DFT results

NaIn4PbSb3 (space group P-43m, No. 215)
functional: r2SCAN+rVV10
volume per atom: 33 Å³ per atom

CaLuAgTe3 (space group R3m, No. 160)
functional: r2SCAN+rVV10
bulk modulus: 47 GPa

PtVSbS6 (space group P-1, No. 2)
functional: r2SCAN+rVV10
largest atom-resolved magnetic moment: 1.64 Bohr magnetons
magnetic polarization J: 0.00 T
energy by which FM order is favored over the best competing order: -17 meV per magnetic atom

TiMoPt2 (space group P4/nmm, No. 129)
functional: r2SCAN
volume per atom: 15 Å³ per atom

AgCu2SbO4 (space group C2/c)
functional: r2SCAN+rVV10
volume per atom: 12 Å³ per atom

Hf3MoAs6 (space group Pm)
functional: r2SCAN+rVV10
volume per atom: 18 Å³ per atom

LaCu3O6 (space group Cccm, No. 66)
functional: r2SCAN
formation energy from the elements: -1.3 eV per atom

Ba3O2(O2) (space group Cmcm, No. 63)
functional: r2SCAN
ρ: 5.67 g/cm^3
energy relative to competing phases: 61 meV/atom
cohesive energy of the solid: 4.91 eV per atom

Ni3GeS5 (space group P63mc, No. 186)
functional: r2SCAN+rVV10
largest atom-resolved magnetic moment: 1.42 Bohr magnetons
magnetic polarization J: 0.00 T
absolute DOS spin polarization at EF: 0.00 %
energy by which FM order is favored over the best competing order: -123 meV per magnetic atom

Ca2SnS4 (space group I-42d, No. 122), (110)-oriented surface
functional: r2SCAN+rVV10
surface energy γ: 0.6 J m-2

HfTi2Ni9 (space group P63/mmc, No. 194), (0001)-oriented surface, no spin
functional: r2SCAN
surface energy γ: 2.4 J m-2

La3Si3Sb (space group P2/m)
functional: r2SCAN
formation energy from the elements: -0.9 eV per atom